Simulation summary

Compound & Symmetry & Method & ΔE_RPA for H₂ evolution [eV per molecule] \\
\hline
NaGaH3 & P21/c & the RPA on a reaction (on r²SCAN's orbitals) & 0.09 \\
FeSr₂H₆ & Fm3̄m & the RPA on a reaction (on r²SCAN's orbitals) & 0.95 \\
IrCaNaH₆ & F4̄3m & the RPA on a reaction (on r²SCAN's orbitals) & 1.36 \\
Na2MgH4 & I4/mmm & the RPA on a reaction (on r²SCAN's orbitals) & 0.86 \\
Na2NiH5 & P4/mmm & the RPA on a reaction (on r²SCAN's orbitals) & -0.06 \\
MgLi₂H₄ & Pbam & the RPA on a reaction (on r²SCAN's orbitals) & 0.73 \\